Calculated properties

bare Cu(111), surface Cu atom (bonded to 9 Cu, and to Cl and Mo of the adsorbate; 0.1 Å above the adsorbate-free surface's top heavy atom) beside intact adsorbed MoO2Cl2, coverage 1.14 per nm² | r²SCAN+rVV10 (remark: partly dissociated, with a bond stretched by over 18%; at best metastable, as a reacted form is lower) | smallest bonded Cu–Cu distance 2.53 Å | d_max(Cu–Cu) 2.59 Å | substrate–adsorbate bond distance d(Cu–Cl) 2.56 Å | substrate–adsorbate bond distance d(Cu–Mo) 3.23 Å